Computed values

compound  symmetry  case  functional  remark  result
ZnCu4Ni  C2, monoclinic  (001)-oriented surface  r²SCAN  on (001), nearest to Ni  r2SCAN E_act for H2_ads dissociation 0.13 eV; r2SCAN transition-state energy for H2 dissociation -0.31 eV; r²SCAN co-adsorption energy of adjacent H2 fragments -0.69 eV
Ba4O5  R-3m, rhombohedral  -  HSE06  -  calculated bandgap energy 3.71 eV
Sr2Ca4Mn5TiO18  P-3  -  r2SCAN+U  -  magnetic moment 0.00 μB/atom
Sr3SnO  P63/mmc  -  an optimally tuned hybrid (PBE-based, with a spin-orbit correction)  -  calculated lowest direct band gap minus fundamental band gap from the optimally tuned hybrid 0.08 eV
Sr2Hf2Ta4N9  C2/m  -  r²SCAN  -  shear modulus of elasticity 112 GPa; Young modulus 283 GPa
Ba7Ti32TeO72  Amm2  -  HSE06  -  calculated band gap including spin-orbit coupling 2.54 eV
PtZn2O4  Imma, orthorhombic  (101)-oriented surface  r²SCAN  may be polar  specific surface energy 1.46 J/m^2
YSb3Te6  P2_1/m, monoclinic  (10-1)-oriented surface  r2SCAN+rVV10  -  specific surface energy 0.24 J/m^2
ZnS  R3m, rhombohedral  (10-11)-oriented surface  r²SCAN  -  specific surface energy 0.90 J/m^2
Ta2Ce2C3  C2/m, monoclinic  (31-1)-oriented surface  r²SCAN  -  specific surface energy 1.48 J/m^2
Au4Ag2Sr  I4/mmm, tetragonal  -  r2SCAN+rVV10  -  magnetic moment 0.00 μB/atom
In14WN16  Pmn21  interstitial Cu  r²SCAN  -  partial atomic volume of a single added Cu atom 0.0 Å3; M_tot(host cell + one Cu atom) − M_tot(host cell) 0.00 Bohr magnetons
TaTl2F7  P2_1/c, monoclinic  -  r²SCAN  -  bulk modulus B 25 GPa
Zr5Bi2O13  P-1, triclinic  -  r²SCAN  -  bulk modulus B 194 GPa
Au2SrF8  P4/nnc, tetragonal  -  r2SCAN+rVV10  -  E_form -2.08 eV atom⁻¹
GaIn3Pt4Nb4  P-43m, cubic  -  PBEsol  -  E_form -0.46 eV atom⁻¹